First-principles data

InN3ScY (P4/nmm) by GGA-PBEsol (remark: without LO-TO splitting) → highest zone-center phonon 629 cm-1
CHf5N4 (C2/m) by GGA-PBEsol (remark: without LO-TO splitting) → highest zone-center phonon 631 cm-1
Nb8Ni (I4/mmm) by GGA-PBEsol (remark: without LO-TO splitting) → highest zone-center phonon 217 cm-1
LaIrAuGa2 (P4/nmm) by GGA-PBEsol (remark: without LO-TO splitting) → highest zone-center phonon 233 cm-1
As4Ba3In2 (C2/m) by PET-MAD-S 1.6 (machine-learned potential) (remark: without LO-TO splitting) → highest zone-center phonon 220 cm-1
AuBi2Ni (P-3m1) by SevenNet-l3i5 (machine-learned potential) (remark: without LO-TO splitting) → highest zone-center phonon 180 cm-1
AlCo2CuPt4 (Cm) by PET-OMat-S (machine-learned potential) (remark: without LO-TO splitting) → highest zone-center phonon 331 cm-1
Cu4GaY5 (P4/mmm) by PET-MAD-S 1.6 (machine-learned potential) (remark: without LO-TO splitting) → highest zone-center phonon 169 cm-1
LaVNiP2 (I-4m2) by PET-OMat-S (machine-learned potential) (remark: without LO-TO splitting) → highest zone-center phonon 402 cm-1
Ca2Pd3Sc (P4/mmm) by PET-OMAD-S (machine-learned potential) (remark: without LO-TO splitting) → highest zone-center phonon 233 cm-1
Ti3Pt2NiGe3 (P3m1) by PET-OMat-S (machine-learned potential) (remark: without LO-TO splitting) → highest zone-center phonon 309 cm-1
Cd6S5Te (C2) by GGA-PBEsol (remark: without LO-TO splitting) → highest zone-center phonon 286 cm-1
Al12Co (Im-3) by EAM (force field) (remark: without LO-TO splitting) → highest zone-center phonon 309 cm-1
I6Rb2Ru (Fm-3m) by MACE-MPA-0 (machine-learned potential) (remark: without LO-TO splitting) → highest zone-center phonon 143 cm-1
CaGa3Ru2 (Cmcm) by GGA-PBEsol (remark: without LO-TO splitting) → highest zone-center phonon 322 cm-1
Mn2ZnO6 (P-31m) by GGA-PBEsol (remark: without LO-TO splitting) → highest zone-center phonon 660 cm-1
HfZrSSe3 (Cm) by PET-MAD-S 1.6+D3(BJ) (machine-learned potential) (remark: without LO-TO splitting) → highest zone-center phonon 299 cm-1
FeGaRhRu (F-43m) by SevenNet-0 (machine-learned potential) (remark: without LO-TO splitting) → highest zone-center phonon 220 cm-1
CaZrP (P4/nmm) by GGA-PBEsol (remark: without LO-TO splitting) → highest zone-center phonon 283 cm-1
As2Ni7Te (I4/mmm) by PET-OMat-S (machine-learned potential) (remark: without LO-TO splitting) → highest zone-center phonon 274 cm-1
PtCuAl (P-3m1) by EAM (force field) (remark: without LO-TO splitting) → highest zone-center phonon 282 cm-1
Sn2PtS5Se (Cm) by rVV10 (remark: without LO-TO splitting) → highest zone-center phonon 305 cm-1
AuLa2Si2Zn (P-6m2) by PET-OMAD-S (machine-learned potential) (remark: without LO-TO splitting) → highest zone-center phonon 312 cm-1
CaCuMg (Pbcm) by GGA-PBEsol (remark: without LO-TO splitting) → highest zone-center phonon 294 cm-1